Computed values

hexagonal CrFeP (space group P6̄2m) by r²SCAN => shear modulus 133 GPa, Young's modulus 316 GPa
rhombohedral ordered In₀.₅Ga₀.₅Se₀.₅S₀.₅ (space group R3m), (0001) surface plane by r2SCAN+rVV10 => E_surf 0.14 J/m^2
tetragonal RuO₂ (space group P4₂/mnm), (100) surface plane by r²SCAN => workfunction 5.94 eV [measured: RuO2 (P42/mnm): work function = 4.9 eV]
triclinic AgBi₂SbO₆ (space group P1̄) by r2SCAN+rVV10 => mass per unit volume 8.41 g/cm³, energy relative to competing phases 17 meV/atom, atomisation energy per atom 4.12 eV atom⁻¹
rhombohedral K₂ZnP (space group R3̄m) by r²SCAN => average volume per atom 37.6 Å³ per atom
tetragonal CsPt₂Al (space group I4̄2d) by r²SCAN => enthalpy of formation -0.10 eV atom⁻¹
trigonal NiAlAsSe (space group P3m1) by r2SCAN+rVV10 => enthalpy of formation -0.55 eV atom⁻¹
hexagonal CoRu (space group P6₃/mmc) by r²SCAN => shear modulus 117 GPa, Young's modulus 304 GPa
Hf2Mo2N (space group P4/nmm) by r²SCAN (remark: the magnetic order is undecided) => highest magnetic moment on any atom 0.21 μ_B, magnetization 0.00 T, magnitude of the spin polarization at the Fermi level 0.00 %, ferromagnetic stabilization energy relative to the lowest competing magnetic order -2 meV per magnetic atom
NaBaAlTeO6 (space group P4/nmm) by r²SCAN => calculated band gap 1.76 eV
monoclinic NiPdAu₃ (space group Cm) by GGA-PBEsol => bulk modulus B0 190 GPa
cubic LiGa₄PbAs₃ (space group P4̄3m), (210) surface plane by r²SCAN => E_surf 0.43 J/m^2